DFT results

HfS2Br2 [P-1]
functional: r2SCAN+rVV10 shifted to the HSE06 gap
calculated absorption edge offset above E_g: 0.10 eV
direct optical absorption onset E_onset at 10 μm⁻¹: 4.03 eV
absorption coefficient at 589 nm from direct transitions: 0.00 per μm
ideal solar conversion efficiency of a 0.5 micron thick PV cell without phonon-assisted absorption: 9.0 %

IrLaMg [#62]
functional: r2SCAN
magnitude of C_Q(Mg): 2.28 MHz
highest Mg NQR frequency: 0.651 MHz

Mg3(BO3)2 [R-3c]
functional: r2SCAN
minimum boron–oxygen bond distance d_min: 1.37 Å
minimum magnesium–oxygen bond distance d_min: 2.07 Å

Al3Ca2InZn4 [#115]
functional: r2SCAN
V_zz at the Ca nucleus: 1.17 ×10²¹ V/m²
(V_xx − V_yy)/V_zz at the Ca site: 0.14
magnitude of C_Q(Ca): 1.15 MHz
highest Ca NQR frequency: 0.246 MHz
V_zz at the In nucleus: -3.89 ×10²¹ V/m²
(V_xx − V_yy)/V_zz at the In site: 0.00

Pd6PtTi2 [#12]
functional: r2SCAN
volume: 14.9 Å3/atom

ZrTi2NiPd3As4 [Pm]
functional: r2SCAN
magnitude of C_Q(Ni): 11.9 MHz
highest Ni NQR frequency: 5.96 MHz

AcAl3EuO7 [#4]
functional: r2SCAN
energy separation between the spin-up and spin-down valence band maxima: 4.74 eV
absolute difference between majority- and minority-spin CBM energies: 0.09 eV

BLa2Li2Rh4 [#139]
functional: r2SCAN
interband contribution to ε_2 at 0.5 eV: 15
interband contribution to ε_2 at 0.75 eV: 19
interband contribution to ε_2 at 1 eV: 29
interband contribution to ε_2 at 1.25 eV: 26
interband contribution to ε_2 at 1.5 eV: 18
interband contribution to ε_2 at 2 eV: 19